Calculated properties

Q: What does PBEsol on HSE06 geometries give for the Au-Sb pair (AuSi–SbSi) in silicon (charge +1, spin 1/2, about Cs symmetry, nucleus: Si with 4 Si at 2.35 to 2.37 Å, 6.07 Å from the atom with the most spin, mean of 2 alike) (remark: the ground state is unsure)?
A: The spin density integrated over the atom's Voronoi cell is 0.032 electrons.

Q: What does HSE06 ΔSCF on r2SCAN+rVV10 geometries give for a surface Hf atom (bonded to 4 O and 2 F, and to F of the adsorbate; 1.5 Å below the adsorbate-free surface's top heavy atom) beside reacted NF3 (split into NO (with O from the slab, with no bond to the surface) and 3 × F (on Hf)) on fluorinated monoclinic HfO2(001), with 7.6 bridging F per nm² (coverage 0.95 per nm²) (remark: its lab check passed, but had no case like this; one of several forms of this termination; the surface is metastable, as it has a lower form; its calibration, in a metal, may not carry over; other products may be lower; less sure for a transition metal in a compound)?
A: The Hf 4f7/2 BE (vs. E_vac of the adsorbate-free surface, one-point calibration to experiment) is 23.65 eV.

Task: estimate the ωB97M-V//ωB97X-D3(BJ) result for the gas-phase abstraction Ru(EtCp)2 + F → Ru(cyclo[C(CH2CH2)CHCHCHCH])(EtCp) + HF (remark: this method missed its lab check on transition metals' reaction enthalpies).
Answer: H(products) − H(reactants) at 298 K -139.3 kJ/mol, ΔG of reaction at 100 °C and 1 bar -149.3 kJ/mol, ΔG of reaction at 200 °C and 1 bar -152.6 kJ/mol, ΔG of reaction at 300 °C and 1 bar -156.0 kJ/mol and ΔG of reaction at 400 °C and 1 bar -159.6 kJ/mol

Q: What does r2SCAN ΔSCF give for the Ag-Ga pair (AgZn–GaZn) in zinc oxide (charge 0, atom: Ag with 4 O at 2.24 to 2.37 Å, part of the defect) (remark: such values missed their lab check, which had only other elements)?
A: The Ag 3d XPS chemical shift vs. Ag on the Zn site (q = -1) is 0.50 eV, the initial-state contribution to the Ag 3d core-level shift relative to substitutional Ag on the Zn site in charge state -1 is 0.50 eV and the core-hole screening contribution to the Ag 3d binding-energy shift with respect to substitutional Ag_Zn with charge -1 is 0.00 eV.

Task: estimate the PW6B95-D3(BJ)//ωB97X-D3(BJ) result for the metathesis reaction ZrCl4 + GeH4 → ZrHCl3 + GeH3Cl in the gas phase (remark: not checked against measurements).
Answer: H(products) − H(reactants) at 298 K 134.5 kJ/mol

Q: What does r2SCAN+rVV10 give for the reaction Al* + 3 F* + 2 SiBr4(g) → Al vacancy + AlFBr2(g) + 2 SiFBr3(g) at a top Al atom (originally bonded to 6 F) on alpha-AlF3 (01-12), 6-fold coordinated site (1.92 nm² cell) (remark: this method missed its lab check on which materials etch)?
A: The ΔE_overall per atom removed is 5.10 eV.

Q: What does DFT-HSE06 give for Ga on Al's site next to interstitial H in θ-Al2O3 (C2/m) (charge 0, spin 1/2, on the Al site with 4 O at a mean 1.77 Å, about C1 symmetry, nucleus: O with 2 Al at 1.75 to 1.82 Å and 1 Ga at 1.83 Å, 2.52 Å from the atom with the most spin) (remark: this charge is never the stable one)?
A: The PAW-sphere p spin population of the atom is 0.037 electrons.

Task: estimate the HSE06 on r2SCAN geometries result for an In atom (bonded to 6 O; 2.58 Å from the defect) at interstitial H (charge -1; as a hydroxyl; nearest metals In at 2.5 Å, In at 2.6 Å, In at 2.7 Å, In at 2.8 Å and In at 2.9 Å) in a-In2O3 (remark: such values missed their lab check, which had only other elements; a learned potential made the glass; it may ionize in a larger cell; metals trap two of the electrons, and in HSE06 such forms are almost never as stable as charge +1; includes a lasting rearrangement of the glass).
Answer: ¹¹⁵In C_Q 301 MHz

Task: estimate the DFT-HSE06 result for an O vacancy with added NH near the interface of amorphous La2O3 on amorphous SiO2 (1.8 Å into the amorphous La2O3 from interface 1) (remark: one site in one model; the passivant doesn't stay bonded at the defect).
Answer: M_tot (spin) for charge state +6 0.00 μB

Task: estimate the finite-field PBEsol result for those unreacted O-H bonds that were held in place (4 per cell) around the step Mo(CO)6 → Mo(CO)5* + CO on α-cristobalite SiO2(101) surface with 4.9 single silanol groups per nm² (1.6 nm² cell) (remark: not checked against measurements; each bond is taken as a local mode).
Answer: pre-reaction IR intensity summed over their stretching modes, with the field perpendicular to the surface 24 km/mol

Q: What does detailed balance with unit sticking on RPBE//rev-vdW-DF2 give for MeCpH on Rh(100) (MeCpH: 1-methylcyclopentadiene) (remark: the same calculation in rev-vdW-DF2 missed its lab check on binding energies)?
A: The log10 k_des (s⁻¹) at 200 °C is 8.5, the log10 k_des (s⁻¹) at 300 °C is 10.2 and the log10 k_des (s⁻¹) at 400 °C is 11.4.

Task: estimate the G0W0@ωB97X-D3(BJ)//ωB97X-D3(BJ) result for gaseous FeCp(NH2) (name: amido(cyclopentadienyl)iron) (remark: not checked against measurements).
Answer: binding energy of occupied level 13 counted down from the HOMO, degenerate levels counted once 12.3 eV, binding energy of occupied level 14 counted down from the HOMO, degenerate levels counted once 13.0 eV, binding energy of occupied level 15 counted down from the HOMO, degenerate levels counted once 13.2 eV, binding energy of occupied level 16 counted down from the HOMO, degenerate levels counted once 13.2 eV, binding energy of occupied level 17 counted down from the HOMO, degenerate levels counted once 13.7 eV and binding energy of occupied level 18 counted down from the HOMO, degenerate levels counted once 13.8 eV

Task: estimate the HSE06 on r2SCAN geometries result for an In atom (bonded to 5 O; to 6 O without the defect; 2.48 Å from the defect) at an O vacancy (charge +2; the missing O was bonded to 4 In; nearest metals In at 2.3 Å, In at 2.5 Å, In at 2.5 Å, In at 3.1 Å and In at 3.6 Å) in a-In–Ga–Zn–O with cation ratio In:Ga:Zn = 10:1:1 (remark: such values missed their lab check, which had only other elements; a learned potential made the glass).
Answer: ¹¹⁵In C_Q 386 MHz

Q: What does r2SCAN on HSE06 geometries give for the W-vacancy pair (WHf–VZr) in HZO (Pc) (polar orthorhombic phase, Hf and Zr in alternate (001) planes, charge -1, spin 1/2, about C1 symmetry, nucleus: Zr with 7 O at 2.00 to 2.29 Å, 2.13 Å from the atom with the most spin) (remark: this charge is never the stable one)?
A: The ⁹¹Zr quadrupole coupling constant CQ is 31.6 MHz and the spin density integrated over the atom's Voronoi cell is -0.013 electrons.

Task: estimate the DD-PBE0 on HSE06 geometries result for Be on Al's site next to C on N's site in wurtzite AlN (P63mc) (charge +1, spin 1/2, about Cs symmetry, nucleus: Al with 4 N at 1.88 to 1.90 Å, 4.93 Å from the atom with the most spin, mean of 2 alike) (remark: this charge is never the stable one; the isotropic part lacks core polarization).
Answer: ²⁷Al isotropic hyperfine coupling constant 7.32 MHz and ²⁷Al anisotropic hyperfine constant b (A∥ = a + 2b) 1.10 MHz

Task: estimate the HISS result for P vacancy (V_P) near the heterojunction of pseudomorphic In0.5Ga0.5P with GaAs(001) (0.7 Å into the In0.5Ga0.5P from interface 1, at a site bonded to 3 Ga + 1 In) (remark: one site in one model; shallow levels aren't counted; includes a wider rearrangement of the stack).
Answer: q(EF = E_VBM), GaAs 1 e and stable charge state at the CBM of GaAs -3 e